Compound & Symmetry & System & Method & Remark & Result \\
\hline
Rb$_2$Cu$_2$ZrS$_4$ (rubidium copper zirconium sulfide) & P4$_2$/mcm & element: Cu & PBEsol, harmonic & - & lowest optical phonon at Γ (negative if imaginary) by PBEsol 37 cm⁻¹; highest phonon at Γ without the LO shift by PBEsol 404 cm⁻¹; lowest phonon among the waves that double the cell (negative if imaginary) by PBEsol 22 cm⁻¹; most imaginary phonon (negative, or 0 if there is none) by PBEsol 0 cm⁻¹; top of the phonon spectrum by PBEsol 416 cm⁻¹; mean phonon frequency by PBEsol 167 cm⁻¹ \\
Sr2AlUO6 & P21/c & - & r2SCAN & the magnetic order is undecided & largest atomic moment 0.87 μB; magnetisation 0.00 T; lead of parallel spins over the best other order 0.0 meV per magnetic atom \\
Cs$_4$MoO$_6$ & C2 & - & r2SCAN+rVV10 & - & energy of formation -1.9 eV/atom \\
VPSO7 & P21 & - & r2SCAN+rVV10 & the magnetic order is undecided & net moment 0.2 μB/atom \\
ordered Hf$_{1.5}$Zr$_{1.5}$N$_4$ & R3 & - & HSE06 & - & theoretical band gap 1.7 eV \\
BaPtN (barium platinum nitride) & Cmcm & - & r2SCAN+rVV10 & - & volume 22 Å³/atom \\
Sc$_2$RbCl$_2$F$_5$ & I4/mmm & - & r2SCAN+rVV10 & - & shear modulus 20 GPa; Young's modulus 49 GPa \\
TiNbO4 & Cmmm & - & r2SCAN & - & density 5.08 g/cm³; energy above competing phases 20 meV/atom; cohesive energy 6.79 eV/atom; states at Fermi level 0.36 per eV per atom \\